Simulation summary

compound  system  functional  shortest bond from adsorbate C to surface Ru [Å]  shortest bond from adsorbate O to surface Ru [Å]  longest C-H bond length within the adsorbate [Å]  C-C bond length within the adsorbate [Å]  C-O bond length within the adsorbate [Å]  O-H bond length within the adsorbate [Å]
CH3CHOH adsorbed on the Ru(0001) surface precovered with 2.0 × 10^14 CH2CHCHCH2/cm²  in-plane cell area 1.02 nm²  rev-vdW-DF2  2.14  2.24  1.11  1.51  1.49  0.98